According to r2SCAN, theta-TaN (remark: not checked against measurements) has a Ta d-orbital share of the PDOS at E_F of 96 % and a PDOS_N-p(E_F)/ΣPDOS(E_F) of 4 %. At the r²SCAN+rVV10 level, polar orthorhombic (Pca21) HfO2 with Ca on 6.25% of the cation sites and compensating vacancies on 3.12% of the O sites ((111) film at 0% biaxial strain, one quasi-random Hf30Ca2O62 cell, single domain, axis 1 the long one and 3 along the polarization as counted from fluorite) (remark: not checked against measurements) shows a 33 component of the piezoelectric stress tensor e of -1.15 C/m2, a 31 component of the piezoelectric stress tensor e of -1.11 C/m2, a 32 component of the piezoelectric stress tensor e of -1.40 C/m2, a 15 component of the piezoelectric stress tensor e of -0.17 C/m2 and a 24 component of the piezoelectric stress tensor e of 0.53 C/m2. According to r2SCAN, the complex formed by carbon substituting for aluminum and interstitial hydrogen in sapphire (Al2O3) (charge +2, C1 symmetry, local vibrational mode: the 4th highest of 6, a bend or wag of H across its bond to O) (remark: may depend on the cell's size and k-points) has a wave number within the harmonic approximation of 1315 cm-1, a harmonic frequency with the defect's H replaced by D of 966 cm-1 and a harmonic vibrational frequency with ¹⁸O substituted for ¹⁶O at an O site 1.01 Å from the defect H atom of 1312 cm-1. According to r²SCAN-D4/SMD//B3LYP-D4, the aqueous cleavage of the Si-N bond of Si(NH2)-NH at a corner of the cage Si4(NH)6, whose other corners bear H (a cluster model of silicon nitride) by F⁻ (3 further explicit waters, etchant at 1 mol/L, associative path) (remark: this method missed its lab check; the change with temperature is unreliable; ωB97M-V's Si-N barriers are far below those from measured etch rates) has a log10 of the Eyring rate constant per bond (s⁻¹) at 80 °C and 1 M etchant of 3.6. At the r²SCAN ΔSCF on HSE06 geometries level, an O atom (bonded to 1 Si at 1.62 Å and 3 Hf at 2.19 to 2.79 Å; 1.9 Å into the amorphous HfO2 from the SiO2/HfO2 interface nearest the channel's upper face) in a stack of HfO2/SiO2 on Si(001) (model 2) (remark: atoms' shifts narrowly missed their lab check; one small model of the interface; a final state kept from drawing electrons into an empty level; includes this model's interface dipole) shows an O 1s binding energy shift with respect to the average peak position within the amorphous SiO2 on the upper surface of the channel of -0.73 eV. At the LDA on r²SCAN geometries level, the γ-line for a rigid shift of 1/2[1-10] on the (111) plane of GaAs in No. 216 (in the shuffle set, with 2×10²⁰ free electrons per cm³) (remark: not checked against measurements) shows an unstable SFE with out-of-plane relaxation only of 1144 mJ/m². According to RPBE//rev-vdW-DF2, CH2(a) → CH(a) + H(a) on TiN(100)-N/Ti has an activation barrier relative to the adsorbed reactant of 1.11 eV. At the r²SCAN+rVV10 level, an O atom (bonded to H and C; donating an H bond to O) of intact adsorbed acetic acid on Ir(111)-(2×2) with 0.25 ML of O in fcc sites (coverage 0.98 per nm²) (remark: at best metastable, as a reacted form is lower) shows a d(O–H) of 1.00 angstrom, a d(O–C) of 1.30 angstrom, a donated H-bond length (H···O) of 1.58 angstrom and a height z (z = 0 at the top heavy atom of the adsorbate-free surface) of 2.1 angstrom. At the PBEsol ΔSCF on r²SCAN+rVV10 geometries level, an N atom (bonded to 3 Si of the surface) of reacted NF3 (split into N (on Si) and 3 × F (on Si)) on bare Si(100), with buckled dimers (p(2×2)) (coverage 0.85 per nm²) (remark: other products may be lower) shows a N 1s core-level binding energy (CLBE, from the surface's pre-adsorption vacuum level, aligned to one measured peak) of 402.46 eV. At the r²SCAN on r²SCAN+rVV10 geometries level, a surface O atom (bonded to H and Ga, and to Ru of the adsorbate; donating an H bond to O; 0.4 Å below the adsorbate-free surface's top heavy atom) beside intact adsorbed RuO4 on amorphous InGaZnO4 with 6.9 OH groups/nm² (coverage 0.86 per nm²) (remark: one small patch, and a learned potential made the glass; the surface is metastable, as it has a lower form; less sure, as electrons probably drifted into a level that the hole pulls down) shows an O Bader charge (core-hole state, incl. hole charge) of -0.81 e. According to r²SCAN+rVV10, an isolated slab with 6 metal-atom layers built from bulk P21/c Hf0.5Zr0.5O2 in the (100) orientation (Hf and Zr in alternate planes, with 1 × (3 O replaced by 2 N) on each face per 27 Å² cell) (remark: not checked against measurements; the k-mesh can miss a band edge) has a two-surface average ionization energy (IE) of 5.64 eV, an EA (average of both surfaces) of 2.66 eV and a theoretical electronic band gap (counting any surface states) of 3.0 eV. According to ωB97M-V//ωB97X-D3(BJ), the gas-phase dissociation PbF3⁺ → PbF2⁺ + F (remark: not checked against measurements) has a D(0 K) of 1.99 eV. According to r2SCAN, an O atom (bonded to 2 Ga and 2 Zn; 2.49 Å from the defect) at an O vacancy holding one H (charge +1; as H on metal; the missing O was bonded to 2 Ga and 2 Zn; nearest metals Ga at 1.8 Å, Ga at 2.3 Å, Zn at 2.3 Å, Zn at 2.5 Å and Zn at 3.2 Å) in amorphous oxide with a metal composition of In:Ga:Zn = 1:3:6 (remark: not checked against measurements; a learned potential made the glass; without the cell's charged background, about 0.2 eV higher per unit of positive charge; with the core hole its sign may differ) has a ΔE_B(O 1s, initial state) with respect to the pristine-film O average of 0.75 eV and an O 1s binding energy shift in the initial-state approximation, relative to the same atom without the defect of 0.36 eV. At the LC-ωPBE-D3(BJ)/SMD//B3LYP-D4 level, the aqueous cleavage of the Si-N bond of Si(OSiH3)(NH2)2-NHSiH3 (a cluster model of silicon oxynitride) by water (helped by H3PO4) (3 further explicit waters, etchant at 1 mol/L, associative path) (remark: this method missed its lab check) shows a relative Gibbs energy of adduct IM7 at 25 °C (separated reactants = 0) of -16.4 kJ/mol, a Gibbs energy of the eighth transition state relative to the separated reactants (Si-N breaks, 25 °C) of 6.7 kJ/mol and a Gibbs free energy of the product complex relative to the separated reactants at 25 °C of -78.9 kJ/mol. At the PBE0-D3(BJ)//ωB97X-D3(BJ) level, Br atom loss from gaseous MnBr3 to form MnBr2 (remark: not checked against measurements) shows an energy required to break the bond at T = 0 K of 1.26 eV. According to DD-PBE0 on HSE06 geometries, Al on Ga's site next to interstitial N in wurtzite GaN in P63mc (charge +1, spin 1, about Cs symmetry, nucleus: Ga with 4 N at 1.96 Å, 2.92 Å from the atom with the most spin) has a ⁶⁹Ga nuclear quadrupole coupling eQV_zz/h of 2.57 MHz and a spin density integrated over the atom's Voronoi cell of 0.002 electrons. According to rev-vdW-DF2//r²SCAN+rVV10, the reaction O-H* + Si(OEt)4 → O-Si(OEt)3* + EtOH (first ligand exchange) on monoclinic HfO2(-111) ALD starting surface with 2.3 terminal hydroxyls and 2.3 bridging hydroxyls (OH) per nm² (1.31 nm² cell) (remark: not checked against measurements) has an E_ads before reaction (negative = bound) of -2.06 eV, a reaction energy from separated reactants to separated products of -1.34 eV, a ΔE_rxn from the separated reactants to the separated products, at the most favourable site found of -1.91 eV, a reaction energy from separated reactants to adsorbed products, before desorption of -2.11 eV and a desorption energy of the gaseous product of 0.77 eV. At the r²SCAN+rVV10 level, the reaction Si-O + HBr → Si-Br + H-O of one molecule with one Si-O bond in organosilicate glass (SiCOH) with two methyl groups to three Si (modelled as Si27C18O45H54) (at one 1.64 Å bond picked for a low product, with the attacked Si bonded to 3 O and 1 C, and the leaving O to 2 Si at an angle of 134° to the bond) (remark: this method missed its lab check on reaction energies; the glass is a bond-switching model) shows a ΔG of reaction at 25 °C, 1 bar per gas of 0.36 eV, a ΔG of reaction at 400 °C, 1 bar per gas of 0.90 eV and a ΔG of reaction at 900 °C, 1 bar per gas of 1.57 eV. At the r²SCAN with semicore states level, a Zn atom (bonded to 5 O at 1.97 to 2.10 Å) in amorphous oxide with a metal composition of In:Ga:Zn = 5:1:6 (defect-free, quenched sample 4) (remark: such values missed their lab check; a learned potential made the glass; the sign means little, as η is near 1) shows a ⁶⁷Zn quadrupole coupling constant (C_Q) of 22.4 MHz. At the r2SCAN level, an O atom (bonded to 3 Ga; 3.40 Å from the defect) at an O vacancy holding one H (charge +1; as H on metal; the missing O was bonded to 3 Ga; nearest metals Ga at 1.9 Å, Ga at 2.2 Å, Ga at 2.3 Å, Ga at 3.3 Å and Ga at 3.7 Å) in Ga2O3 (amorphous) (remark: not checked against measurements; a learned potential made the glass; without the cell's charged background, about 0.2 eV higher per unit of positive charge; with the core hole its sign may differ) shows a ΔE_B(O 1s, initial state) with respect to the pristine-film O average of -0.49 eV and an O 1s binding energy shift in the initial-state approximation, relative to the same atom without the defect of -0.27 eV. At the LAK on r²SCAN geometries level, the 12 Zn atoms in amorphous In-Ga-Zn oxide (In:Ga:Zn = 1:4:1) (defect-free, quenched sample 2) (remark: such values missed their lab check; a learned potential made the glass) shows an average magnitude of the ⁶⁷Zn quadrupole coupling constant C_Q over all Zn atoms of 18.8 MHz, a magnitude of the ⁶⁷Zn quadrupole coupling constant C_Q averaged over the 7 atoms with 4 O nearest neighbors of 22.2 MHz and a magnitude of the ⁶⁷Zn quadrupole coupling constant C_Q averaged over the 5 atoms with 5 O nearest neighbors of 14.0 MHz. At the HSE06 ΔSCF on r²SCAN+rVV10 geometries level, a Sn atom (in C4H12N2Sn, which has no bond to the surface; bonded to 2 N) of reacted Sn(NMe2)4 (split into C7H21N3Sn (with CH3 from the slab, with no bond to the surface) and C2H6N (on Si)) on α-cristobalite SiO2(101) with 4.9 Si-CH3 per nm² (coverage 0.61 per nm²) (remark: not checked against measurements; other products may be lower) shows a core-level Sn 3d5/2 binding-energy shift (relative to Sn bonded to 4 N in gaseous Sn(NMe2)4) of -1.32 eV. At the RPBE on rescaled rev-vdW-DF2 geometries level, Al_Ni in the outermost plane of δ-Ni2Si(100) (Ni termination) (axes b < a < c) (remark: the same calculation in rev-vdW-DF2 missed its lab check on pure metals; the clean slab may be magnetic) shows a formation energy of substitutional Al on the Ni site, referenced to solid Al and ferromagnetic solid Ni of -0.15 eV. At the TASK on r²SCAN geometries level, InGaZnO4 (R3m) with [Al_In] = 4.9×10²⁰ cm⁻³ (4% of all In sites) (crystal with Ga and Zn in separate layers, periodic array of neutral dopants, at the undoped r2SCAN lattice, no spin-orbit coupling) (remark: not checked against measurements) shows a ΔE_VBM (doped minus undoped, host cores aligned) of -0.002 eV, a Bloch character retained by the valence band edge of 99 %, a VBM weight on Al of 0.0 %, a doping-induced conduction band edge shift (aligned at the host cores) of 0.004 eV, a CBM spectral weight of 100 % and an aluminum character of the conduction band edge of 0.3 %. According to a collision-limit estimate on ωB97M-V//PBE0-D3(BJ), the gas-phase reaction GeCl(NH2)3 → Ge(NH2)3 + Cl (remark: not checked against measurements) has a common logarithm of an upper bound on the high-pressure-limit rate constant in s⁻¹ at 200 °C of -28.9, a common logarithm of an upper bound on the high-pressure-limit rate constant in s⁻¹ at 300 °C of -20.9 and a common logarithm of an upper bound on the high-pressure-limit rate constant in s⁻¹ at 400 °C of -15.3. According to HSE06, P42/nmc-phase HfO2 whose cation sites are 3.12% Al and whose anion sites are 1.56% F (stress-free, one quasi-random Hf31AlO63F cell) (remark: not checked against measurements; the tetragonal cell is distorted, and is tetragonal only on average) has a pseudocubic short-axis length of 5.063 angstrom, a length of the middle pseudocubic axis of 5.085 angstrom and a largest pseudocubic lattice parameter of 5.209 angstrom. At the r²SCAN+rVV10//rev-vdW-DF2 level, the reaction CH2NH2* → CH2* + NH2* on Si-terminated C54-TiSi2(111) (remark: the same calculation in rev-vdW-DF2 missed its lab check) shows an activation barrier relative to the adsorbed reactant of 1.28 eV. According to LDA on r²SCAN geometries, slip by 1/2[1-10] on (111) in ZnS in F-43m (in the shuffle set, with 10×10²⁰ free electrons per cm³) (remark: not checked against measurements) has an unstable SFE with both in-plane and out-of-plane relaxation of 655 mJ/m². At the ωB97M-V/SMD//B3LYP-D4 with no outer waters level, the [Ni(C6H4O2)(H2O)4] species in an aqueous medium (octahedral, triplet, ligand bound by 2 phenolic O; ligand, in any protonation state: catecholate) (remark: a structure keeps a stray imaginary mode) shows a Wiberg bond order from Ni to the ligand's phenolic O of 0.24 and a Ni–O(H2O) WBI of 0.14. At the ωB97X-D3(BJ) level, the reactant complex of the gas-phase reaction Hf(MeCp)2(CH3)2 + HOSiH2OSiH2OH → Hf(OSiH2OSiH2OH)(MeCp)(CH3)2 + MeCpH (singlet; path: direct proton transfer from the second OH; second reactant: a molecular model of a pair of neighbouring silanols; surface modeled: silica; MeCpH: 1-methylcyclopentadiene) shows a Hf-C bond length (bond that breaks during the reaction) of 2.48 angstrom, a MBO of the Hf–C bond that breaks in the reaction of 1.70, a H-O bond length (bond that breaks during the reaction) of 0.97 angstrom, a Hf-O internuclear distance for the bond formed in going from reactants to products of 5.12 angstrom, a hafnium-oxygen bond order from Mayer analysis for the bond that the reaction forms of 0.00 and a H-C internuclear distance for the bond formed in going from reactants to products of 4.49 angstrom. According to r²SCAN+rVV10, the reaction Ta(NtBu)(NMe2)3 → C10H26N4Ta* + H* (by C-H scission; Ta(NtBu)(NMe2)3 = (tert-butylimido)tris(dimethylamido)tantalum) at a full inhibitor layer of butanethiol (bound by BuSH → C4H9* + S* + ½ H2; 2.7 per nm²), less one molecule per cell, on bare W(110) slab (1.48 nm² cell) (remark: not checked against measurements; the inhibitors move aside, over an unknown barrier) has a ΔE_r for forming the adsorbed products from the non-interacting reactants of -1.86 eV. At the r2SCAN level, oxygen vacancy with incorporated hydrogen near the interface between amorphous HfO2 and the amorphous InGa3Zn2O8 beneath it (0.2 Å into the amorphous HfO2 from interface 1) (remark: one site in one model; includes a wider rearrangement of the stack; a lower structure may be missing; the passivant doesn't stay bonded at the defect; its depth differs with its charge; not checked against measurements) shows an E_bind of H (isolated-atom reference, positive = stable against loss of the atom), E_F at the amorphous InGa3Zn2O8 VBM of 5.01 eV, a detachment energy of hydrogen as a free atom when the Fermi level lies at midgap of amorphous InGa3Zn2O8 of 4.16 eV and a H binding energy with E_F at the conduction band edge of a-InGa3Zn2O8 (free-atom reference, positive = bound) of 3.30 eV.